Calculated properties

With transition-state theory on rev-vdW-DF2//r2SCAN+rVV10, we obtain for the reaction O-Mg(C5H5)* + H2O2 → O-Mg(OOH)* + CpH (co-reactant's ligand exchange; following O-H* + MgCp2 → O-Mg(C5H5)* + CpH; the grafted Mg is bonded to one O and one OH of the surface) on (101) surface of α-cristobalite SiO2 with 4.9 Q³ silanols per nm² (cell area 1.63 nm²) (remark: r2SCAN+rVV10 missed its lab check on barriers; a lower path may exist; the products lie above the transition state) a base-10 logarithm of the forward reaction rate constant (s⁻¹) from the adsorbed complex at 100 °C of 10.1, a base-10 logarithm of the forward reaction rate constant (s⁻¹) from the adsorbed complex at 200 °C of 10.7, a base-10 logarithm of the forward reaction rate constant (s⁻¹) from the adsorbed complex at 300 °C of 11.0 and a base-10 logarithm of the forward reaction rate constant (s⁻¹) from the adsorbed complex at 400 °C of 11.3. Calculations on the reaction O-Hf(C5H5)(NMe2)2* + H2O → O-Hf(C5H5)(NMe2)(OH)* + HNMe2 (co-reactant's ligand exchange; following O-H* + HfCp(NMe2)3 → O-Hf(C5H5)(NMe2)2* + HNMe2; the grafted Hf is bonded to two O of the surface) on amorphous InGaZnO4 with an areal OH density of 6.9 groups/nm² (1.16 nm² supercell) with transition-state theory on r2SCAN+rVV10 (remark: this method missed its lab check on barriers; a higher saddle may lie on the way; a lower path may exist; one patch of a glass that a learned potential made; the products lie above the transition state; the saddle may be that of another motion) yield a log10 of the surface reaction rate constant in s⁻¹, starting from the adsorbed state, at 400 °C of 8.6. With transition-state theory on r2SCAN+rVV10, we obtain for the reaction PH2* + H* → PH* + H2(g) (elimination from an adsorbed fragment; the group's H leaves with the other site's H) at a threefold atom at the trench's edge and the dimer atom that it bears (Ga-PH2 and As-H) on otherwise adsorbate-free β2(2×4) GaAs(001) (2.55 nm² supercell) (remark: not checked against measurements) a decadic logarithm of the kinetic constant for passing over the barrier, k in s⁻¹, at 400 °C of -3.1, a decadic logarithm of the kinetic constant for passing over the barrier, k in s⁻¹, at 550 °C of -0.2 and a decadic logarithm of the kinetic constant for passing over the barrier, k in s⁻¹, at 700 °C of 1.9. Calculations on the etch step (*N)2(*NH)Si(NH2) + HF(g) + H2O(g) → (*N)2SiF(NH2)···*NH2 + H2O(g) (HF adding across the Si-N back bond (to *NH), with H2O as the proton's relay) on NH2/NH-terminated β-Si3N4(0001) (6.0 and 6.0 nm⁻², respectively) (1.50 nm² supercell) with transition-state theory on ωB97M-V//r2SCAN+rVV10 with a CCSD(T) cluster correction (remark: r2SCAN+rVV10 missed its lab check on barriers; a lower path may exist; the products lie above the transition state; this method's largest rise lies between other states) yield a log10 of the surface reaction rate constant in s⁻¹ at 25 °C, from the adsorbed state of -13.5, a log10 of the surface reaction rate constant in s⁻¹ at 250 °C, from the adsorbed state of -2.5 and a log10 of the surface reaction rate constant in s⁻¹ at 600 °C, from the adsorbed state of 3.3. With transition-state theory on r2SCAN+rVV10, we obtain for the reaction OH* + phenol → OPh* + H2O (surface group's replacement) on hydroxylated rutile SnO2(110), with 4.7 terminal OH and 4.7 bridging OH per nm² (1.29 nm² cell) (remark: not checked against measurements; sensitive to the slab's thickness) a log10 of the surface reaction rate constant in s⁻¹, starting from the adsorbed state, at 100 °C of -2.6, a log10 of the surface reaction rate constant in s⁻¹, starting from the adsorbed state, at 200 °C of 0.7, a log10 of the surface reaction rate constant in s⁻¹, starting from the adsorbed state, at 300 °C of 2.8 and a log10 of the surface reaction rate constant in s⁻¹, starting from the adsorbed state, at 400 °C of 4.3. Calculations on the reaction S-H* + TiCl4 → S-TiCl3* + HCl (first ligand exchange) on zinc-blende ZnS(110), with one H2S for each top Zn, a third of them split into SH and H (1.22 nm² supercell) with transition-state theory on r2SCAN+rVV10 (remark: this method missed its lab check on barriers; the reference surface relaxed to a lower form) yield a log10 of the surface reaction rate constant in s⁻¹, starting from the adsorbed state, at 300 °C of 6.5 and a log10 of the surface reaction rate constant in s⁻¹, starting from the adsorbed state, at 400 °C of 7.4. Calculations on the etch step (*Si)3Si(OH) + HCl(g) → (*Si)3SiCl + H2O(g) (HCl replacing OH) on (111) face of silicon with all top-layer atoms singly terminated by OH (cell area 1.15 nm²) with transition-state theory on HSE06-D3(BJ)//r2SCAN+rVV10 with a CCSD(T) cluster correction (remark: r2SCAN+rVV10 missed its lab check on barriers; a higher saddle may lie on the way; the saddle covers only a later part of the step) yield a log10 k (k in s⁻¹, reaction from the adsorbed state, 25 °C) of 1.2, a log10 k (k in s⁻¹, reaction from the adsorbed state, 250 °C) of 6.2 and a log10 k (k in s⁻¹, reaction from the adsorbed state, 600 °C) of 8.9. With transition-state theory on rev-vdW-DF2//r2SCAN+rVV10, we obtain for the reaction Ge2H6(g) → Ge2H5* + H* (dissociative adsorption) at neighbouring atoms of two dimers in one row (bare Ge and bare Ge) on clean Si(001)-(2×1) (2.36 nm² supercell) (remark: r2SCAN+rVV10 missed its lab check on barriers) a log10 of the surface reaction rate constant in s⁻¹, starting from the adsorbed state, at 400 °C of 8.5 and a log10 of the surface reaction rate constant in s⁻¹, starting from the adsorbed state, at 600 °C of 9.1. With transition-state theory on rev-vdW-DF2//r2SCAN+rVV10, we obtain for the reaction O-H* + AlH3(NMe3) → O-AlH2(NMe3)* + H2 (first ligand exchange) on hydroxylated α-Al2O3(0001) surface bearing 15.3 bridging OH per nm² (cell area 1.37 nm²) (remark: r2SCAN+rVV10 missed its lab check on barriers; a higher saddle may lie on the way) a base-10 logarithm of the forward reaction rate constant (s⁻¹) from the adsorbed complex at 100 °C of 5.0, a base-10 logarithm of the forward reaction rate constant (s⁻¹) from the adsorbed complex at 200 °C of 6.6, a base-10 logarithm of the forward reaction rate constant (s⁻¹) from the adsorbed complex at 300 °C of 7.7 and a base-10 logarithm of the forward reaction rate constant (s⁻¹) from the adsorbed complex at 400 °C of 8.4. With transition-state theory on RPBE//r2SCAN+rVV10, we obtain for the reaction OH* + H* → O* + H2(g) (elimination from an adsorbed fragment; the group's H leaves with the other site's H, and its O atom bonds to that site) at two neighbouring top atoms (Al-OH and Al-H) on H-terminated AlN(0001) apart from the reaction site (θ_H = 0.75 ML, cell area 1.00 nm²) (remark: not checked against measurements; the surface rearranged as it relaxed) a log k (base 10, s⁻¹) relative to the beginning of the reaction pathway, T = 1100 °C of 10.5, a log k (base 10, s⁻¹) relative to the beginning of the reaction pathway, T = 1350 °C of 10.9 and a log k (base 10, s⁻¹) relative to the beginning of the reaction pathway, T = 1600 °C of 11.1. With transition-state theory on r2SCAN+rVV10, we obtain for the reaction SiMe3* → SiMe2* + Me* (further dissociation; following SiMe3(NMe2) → SiMe3* + NMe2*; the grafted Si is bonded to one Rh of the surface) on pristine Rh(111) surface (0.99 nm² supercell) (remark: not checked against measurements; r2SCAN+rVV10's magnetism here may be an artefact) a decadic logarithm of the kinetic constant for passing over the barrier, k in s⁻¹, at 100 °C of 11.1, a decadic logarithm of the kinetic constant for passing over the barrier, k in s⁻¹, at 200 °C of 11.3, a decadic logarithm of the kinetic constant for passing over the barrier, k in s⁻¹, at 300 °C of 11.5 and a decadic logarithm of the kinetic constant for passing over the barrier, k in s⁻¹, at 400 °C of 11.6. Calculations on the ligand transfer F* + SiCl4 → Cl* + SiFCl3, which hands Cl to a top Ga atom (originally bonded to 3 N and 3 F) on GaN(0001) with 0.75 ML F (relative to top-layer Ga) (1.40 nm² supercell) with transition-state theory on r2SCAN+rVV10 (remark: this method missed its lab check on barriers; a higher saddle may lie on the way; a lower path may exist; other bonds change too; the polar slab has an unscreened field) yield a log10 of the surface reaction rate constant in s⁻¹ at 150 °C, from the adsorbed state of 9.9, a log10 of the surface reaction rate constant in s⁻¹ at 250 °C, from the adsorbed state of 10.3 and a log10 of the surface reaction rate constant in s⁻¹ at 350 °C, from the adsorbed state of 10.5. Calculations on the ligand transfer F* + AlCl(CH3)2 → CH3* + AlFCl(CH3), which hands CH3 to the added Zn atom (originally bonded to 5 F) on ZnF2(110) slab with one more ZnF2 unit (1.65 nm² supercell) with transition-state theory on rev-vdW-DF2//r2SCAN+rVV10 (remark: r2SCAN+rVV10 missed its lab check on barriers; a higher saddle may lie on the way; a surface atom is also pulled from its site; the products lie above the transition state) yield a log10 of the surface reaction rate constant in s⁻¹ at 150 °C, from the adsorbed state of 9.8, a log10 of the surface reaction rate constant in s⁻¹ at 250 °C, from the adsorbed state of 10.4 and a log10 of the surface reaction rate constant in s⁻¹ at 350 °C, from the adsorbed state of 10.8. Calculations on the reaction AlMe3 → AlMe2* + Me* (dissociative adsorption) on clean MgO(100) (1.41 nm² supercell) with transition-state theory on ωB97M-V//r2SCAN+rVV10 (remark: r2SCAN+rVV10 missed its lab check on barriers) yield a log10 of the surface reaction rate constant in s⁻¹, starting from the adsorbed state, at 100 °C of -14.3, a log10 of the surface reaction rate constant in s⁻¹, starting from the adsorbed state, at 200 °C of -8.5, a log10 of the surface reaction rate constant in s⁻¹, starting from the adsorbed state, at 300 °C of -4.6 and a log10 of the surface reaction rate constant in s⁻¹, starting from the adsorbed state, at 400 °C of -1.9. With transition-state theory on ωB97M-V//r2SCAN+rVV10, we obtain for the ligand transfer F* + GaCl3 → Cl* + GaFCl2, which hands Cl to a top In atom (originally bonded to 3 O and 3 F) on fluorinated bixbyite In2O3(111), with 3.4 F per nm² (1.78 nm² cell) (remark: r2SCAN+rVV10 missed its lab check on barriers; a higher saddle may lie on the way; the products lie above the transition state; the reagent may bind far more strongly at the surface's O) a log10 of the surface reaction rate constant in s⁻¹ at 150 °C, from the adsorbed state of -3.3, a log10 of the surface reaction rate constant in s⁻¹ at 250 °C, from the adsorbed state of -0.4 and a log10 of the surface reaction rate constant in s⁻¹ at 350 °C, from the adsorbed state of 1.6. With transition-state theory on RPBE//r2SCAN+rVV10, we obtain for the etch step *NbO + *F → NbOF(g) (the Nb is an adatom, and takes F from the terrace) on Nb(110) with its terrace covered by 0.8 F per nm² (1.23 nm² supercell) (remark: not checked against measurements; a higher saddle may lie on the way; its electronic state is in doubt; the products lie above the transition state) a decimal logarithm of the rate constant for surmounting the barrier (s⁻¹) at T = 25 °C of 7.7, a decimal logarithm of the rate constant for surmounting the barrier (s⁻¹) at T = 250 °C of 9.9 and a decimal logarithm of the rate constant for surmounting the barrier (s⁻¹) at T = 600 °C of 11.1.